hexagonal lanthanum oxide, substitutional Ti on the La site (TiLa), charge +2, spin 1/2, about Cs symmetry, nucleus: La with 7 O at 2.31 to 2.69 Å, 2.67 Å from the atom with the most spin | PBEsol on HSE06 geometries (remark: the isotropic part lacks core polarization) | ¹³⁹La isotropic hyperfine coupling constant: -21.7 MHz | anisotropic ¹³⁹La hyperfine coupling constant b (A∥ = a + 2b): 24.7 MHz
aqueous reaction [As(C6H4O2)(OH)4]⁻ → [AsO3(C6H5O2)]²⁻ + H2O + H⁺, ligand, in any protonation state: catecholate | PBE0-D3(BJ)/SMD//B3LYP-D4 with no outer waters and a literature proton hydration energy (remark: the same calculation in ωB97M-V/SMD missed its lab check; the method's mean absolute error on like measurements is 4.1 log units) | acid dissociation constant (pKa) at 25 °C: 13.2
amorphous indium gallium oxide with an atomic In:Ga ratio of 1:1, O atom (bonded to 3 In at 2.04 to 2.11 Å), pristine, quenched model 5 | LAK on r2SCAN geometries (remark: such values missed their lab check; a learned potential made the glass) | C_Q(¹⁷O): 3.65 MHz
unsupported (-111) nanosheet comprising 6 cationic layers of m-HfO2 (P21/c), with 2 H2O taken up on each face, doped with 1 La for Hf and 1 interstitial H per 44 Å² cell, dopants in the second cation layer | r2SCAN+rVV10 (remark: not checked against measurements) | energy of solution of hexagonal La2O3 with uptake of H2O and formation of monoclinic HfO2: 0.968 eV per La
cleavage of AlHI2* into AlHI* + I* on a D0₂₃ ZrAl3(110) slab terminated by Al | rev-vdW-DF2 (remark: this method missed its lab check) | forward barrier Ea,fwd, referenced to the adsorbed reactant: 0.15 eV | Ea,app (from the gas-phase reactant): -2.42 eV
the product complex of the gas-phase ligand exchange TiF4 + SnCl4 → TiClF3 + SnCl3F, singlet | ωB97M-V//ωB97X-D3(BJ) (remark: not checked against measurements) | H(298 K) − ΣH(free reactants, 298 K): 22.2 kJ/mol
gas-phase ligand exchange CoCl2 + (CH3)2NNH2 → Co(CH3N(CH3)NH)Cl + HCl | collision-limit rate theory on PW6B95-D3(BJ)//ωB97X-D3(BJ) (remark: the same calculation in ωB97M-V missed its lab check on rates; no saddle was found, and the real rate may be far lower; the pair may be trapped as a complex) | log10 of an upper limit on the rate constant (cm³ molecule⁻¹ s⁻¹) at 100 °C in the high-pressure limit: -18.0 | log10 of an upper limit on the rate constant (cm³ molecule⁻¹ s⁻¹) at 200 °C in the high-pressure limit: -16.1 | log10 of an upper limit on the rate constant (cm³ molecule⁻¹ s⁻¹) at 300 °C in the high-pressure limit: -14.9 | log10 of an upper limit on the rate constant (cm³ molecule⁻¹ s⁻¹) at 400 °C in the high-pressure limit: -14.0
diamond cubic silicon (Fd-3m, #227), Pt at a substitutional site next to Se at a substitutional site (PtSi–SeSi), charge +1, spin 1/2, about C1 symmetry, nucleus: Si with 3 Si at 2.33 to 2.37 Å and 1 Pt at 2.34 Å, 2.34 Å from the atom with the most spin | DD-PBE0 on HSE06 geometries (remark: sensitive to the k-mesh) | site spin magnetisation (Voronoi-cell integration): 0.176 electrons
cubic MgZn7Se8 (F-43m, #216), substitutional Cr on the Mg site (CrMg), ordered alloy | r2SCAN with HSE06 band edges (remark: this method missed its lab check) | lowest thermodynamically stable charge state: -1 e
a-La2Si2O7, reaction La-O + NH3 → La-NH2 + H-O of one molecule with one La-O bond, at one representative 2.43 Å La–O bond, attacked La coordinated by 8 O, leaving O by 1 Si and 2 La at 108° and 157° to that bond | r2SCAN on r2SCAN+rVV10 geometries (remark: not checked against measurements; a learned potential made the glass; other bonds change too; the search is unsure in glasses with a metal; includes a lasting rearrangement of the glass) | energy of the pre-reaction complex relative to the gas-phase molecule and the bare glass: 1.17 eV
amorphous Al2O3 with 7.2 F per nm², O atom (bonded to H and O, and to Al of the surface) of intact adsorbed H2O2, coverage 0.90 per nm² | HSE06 ΔSCF on r2SCAN+rVV10 geometries (remark: its lab check passed, but had no case like this; one small patch, and a learned potential made the glass; the surface is metastable, as it has a lower form; a bond of the surface opens; less sure, as electrons probably drifted into a level that the hole pulls down) | O 1s core ionization energy (relative to the vacuum level of the surface with no adsorbate, calibrated using one experimental peak): 542.37 eV | EB(O 1s) − EB(substrate O 1s): 4.65 eV
the intermediate in the aqueous cleavage of the Hf-O bond of HfF3-OHf(OH)3 (a cluster model of HfO2) by HF, 3 further explicit waters, etchant at 1 mol/L, a path on which the metal first binds the new group; at this point: with the bond whole and a new group other than water on the metal | ωB97M-V/SMD//B3LYP-D4 | Wiberg bond order between the central Hf and the leaving O: 0.48 | intrinsic atomic orbital partial charge on the central hafnium atom: 1.89 e | q_IAO(leaving O): -0.82 e